DFT results

2H-SnS$_2$, +0.5% biaxial strain in the (0001) plane / PBE0@PBE / theoretical band gap: 2.7 eV [experimental value: SnS2 (P-3m1): band gap 2.1 eV (n-type)]